Computed values

Neutral antisite gold on the rhodium sublattice (site 1 of 2) in AuRh2La5 (Fmmm, #69) (32-atom supercell, referenced to the pure elements) was studied in hybrid DFT (HSE06) (remark: doubtful: it includes the strain energy of another functional's geometry), where its ΔEf equals 0.45 eV.

Within hybrid DFT (HSE06), a (11-20)-oriented Ga4InP5 surface (R3m, #160) (t_film = 5.9 Å) is found to have an ionisation energy of 5.76 eV.

The (100) surface of CoCrAs2 (Pmn21) (10.4 Å film) was studied in HISS, where its magnetic moment equals 1.07 μB/atom.

Within HSE12, a (110)-oriented AgZrMg surface (P4/nmm, #129) (t_film = 11.6 Å) (remark: doubtful: it includes the strain energy of another functional's geometry) is found to have a surface energy γ of 1.46 J/m^2.

Within DFT (r2SCAN), In6Ag3Sr2 (P31m, #157) is found to have a length of lattice vector a of 8.510 Å and a c-axis length of 4.621 Å.

Within EV93, a (11-20)-oriented Zn4HgSTe4 surface (R3m, #160) (t_film = 4.3 Å) is found to have an electron affinity of 2.85 eV.

The (010) surface of MgSnZn2O4 (Cm) (5.0 Å film) was studied in HSE12, where its calculated minimum vertical band gap equals 3.345 eV.

a (11-20)-oriented Ti4C2SSe surface (P-6m2, #187) (t_film = 6.4 Å) was studied in r2SCAN+D3(BJ)-ATM, where its vacuum work function equals 3.99 eV.

The (100) surface of BaNiAuP (P4/nmm) (5.8 Å film) was studied in DFT (r2SCAN), where its vacuum work function equals 3.00 eV.

A neutral vacancy on the gallium sublattice (site 1 of 4) in Al2Ga4N5P (Cm, #8) (36-atom supercell, referenced to the pure elements) was studied in r2SCAN+D4 (remark: doubtful: it includes the strain energy of another functional's geometry), where its ΔEf equals 6.00 eV.

a (110)-oriented NH4At surface (P-43m, #215) (t_film = 6.2 Å) was studied in SG4 (remark: doubtful: it includes the strain energy of another functional's geometry), where its surface energy γ equals 0.11 J/m^2.

Within PET-OMat-S (machine-learned potential), Pd2Ca4N (I4/mmm, #139) is found to have an elastic modulus C44 of 13.93 GPa, a νH of 0.311, an isotropic aggregate VP of 4.464 km/s, a vt (polycrystal) of 2.340 km/s and a Debye temperature ΘD from the average sound velocity of 270.6 K.

a (11-20)-oriented AuSrP surface (P-6m2, #187) (t_film = 6.4 Å) was studied in DFT (r2SCAN), where its vacuum work function equals 3.55 eV.

Within DFT (r2SCAN), A15 AuNb3 is found to have an electronic density of states near the Fermi level (within about 0.4 eV) of 1.140 states/eV per atom.

Substitutional potassium on the strontium site in Zn5Sr (P6/mmm, #191) (on 1 of 6 sublattice sites) was studied in r2SCAN+D3(BJ), where its substitution energy E_sub equals 1.68 eV.

YZr2N3 (P-3m1) was studied in DFT (r2SCAN), where its electronic density of states near the Fermi level (within about 0.2 eV) equals 0.260 states/eV per atom.